DFT results

Formula; Symmetry; System; Functional; Remark; VBM depth below vacuum [eV]; observed
GaCsSe2(100); C2/c; 10.5 Å slab; r2SCAN+SOC; -; 5.0; -
BeRbI3(001); C2/m; 12.0 Å slab; HISS; -; 6.8; -
PtSn2S5Se; -; two-dimensional crystal; EV93; doubtful; 6.0; -
ZrSn2S6; P-31m; sheet, 2 layers; rVV10; doubtful: the cells may differ in a second way, such as a distortion that only some of them made, so their differences needn't come from the stated change; 6.7; -
AgZnPO4 (silver zinc phosphate); I-4; (100) slab, 10.2 Å slab; SCAN+rVV10; -; 7.2; -
FeF2 (iron(II) fluoride); -; (001) slab, ~10 Å thick; r²SCAN; "not the ground state; doubtful: the result may owe much to the strain of another method's geometry"; 5.0; -
Ca2LuSbO6; R-3; (11-20) surface, 8.6 Å film; r2SCAN+D4; -; 6.0; -
Cs2NH5; Cm; (010) surface, 8.8 Å film; sX-LDA; -; 3.7; -
CdPb3SSe3; -; two-dimensional crystal; r²SCAN; doubtful; 4.8; -
Ag2SiAs2(110); I-42d; 7.2 Å slab; r²SCAN; -; 5.1; -
orthorhombic lanthanum yttrium oxide(001); -; 5.8 Å slab; GGA-PBEsol; -; 5.3; -
PbCsAs(010); R3m; 15.3 Å slab; SG4; -; 2.7; -
Zn2SnMgO4(010); Cm; 6.7 Å slab; GGA-PBEsol; -; 4.7; -
AuLiH2(11-20); R-3m; 11.0 Å slab; sX-LDA; -; 5.6; -
Sn2TeS6; P-31m; sheet, 1 layer; rev-vdW-DF2; -; 6.3; -
IrF4 (iridium tetrafluoride); Fdd2; (100) slab, 14.0 Å slab; LDA; -; 7.4; -
Zr2HfCa3N6(100); C2/m; 21.1 Å slab; r²SCAN; -; 3.4; -
Sr2CoTcO6; I4/m; (100) surface, 5.5 Å film; HSE; not the ground state; 5.1; -
Cu2Ba2O3(100); C2/m; 12.9 Å slab; SG4; -; 3.3; -
orthorhombic cadmium stannate(110); -; 9.7 Å slab; HISS; -; 6.3; -
SnNa4Se4(001); P-421c; 3.6 Å slab; WC; -; 5.5; -
stannite InZn2CuS4(100); -; 10.8 Å slab; HSE; -; 5.8; -
Si (silicon); P21/m; (100) slab, 14.2 Å film with H-terminated surfaces; GGA-PBEsol; -; 4.9; -
InP (indium phosphide); -; (110) slab, 6.2 Å slab; mBEEF; -; 5.6; ionisation energy = 5.68 eV (single crystal, (110) face, photoelectric threshold)
ZnBeTe2(010); Cm; 8.2 Å slab; r²SCAN; -; 5.5; -
Sn5STe4(11-20); R-3m; 4.4 Å slab; HSE; -; 4.9; -
ScRbTe2(11-20); P63/mmc; 10.6 Å slab; r²SCAN; -; 4.3; -
InGeTe3; P-31m; two-dimensional crystal, number of layers: 1; r2SCAN+D3(BJ); -; 5.5; -
SnCsS3(110); P-1; 14.4 Å slab; GGA-PBEsol; -; 5.3; -
ScBiO3; P21/c; (001) surface, 3.8 Å film; TM; -; 5.9; -
TlLiSe2(110); I-42d; 10.5 Å slab; WC; -; 5.9; -
Cs2PbCl6 (cesium hexachloroplumbate(IV)); P-3m1; (10-10) slab, 18.9 Å slab; LDA; -; 6.4; -